We ran GGA-PBEsol on KScPo2 in P63/mmc and found that its min. optical phonon freq. at Γ (imag. as negative) is 24.12 cm^-1.
We ran PET-OMat-S (machine-learned potential) on Cd5Hg2S6Se in Imm2 (+2% uniaxial strain along [100], other dimensions held) (remark: without LO-TO splitting) and found that its top zone-centre optical mode is 261 cm^-1.
When NbSi5C4Ge2 in P3m1 is calculated with r2SCAN-L, the enthalpy of formation is 0.21 eV per atom.
We ran GGA-PBEsol on CsYTe2 in P-3m1 and found that its B_0 is 29 GPa.
When trigonal dititanium carbide in R-3m is calculated with HSEsol, the near-Fermi-level density of states (DOS, window half-width ≈ 0.2 eV) is 0.507 states/eV per atom and the average v_F is 3.818 10⁵ m/s.
We ran PET-OMat-S (machine-learned potential) on NiRhPt4Al6 in I4/mmm and found that its mean atomic volume is 14.3 Å3/atom.
We ran PET-OMAD-S+D3(BJ) (machine-learned potential) on aluminum monoselenide in R-3m and found that its mean atomic volume is 23.4 Å3/atom.
We ran HSE06 hybrid DFT on CaTiB4 in P6/mmm (remark: without LO-TO splitting) and found that its top zone-centre optical mode is 837 cm^-1.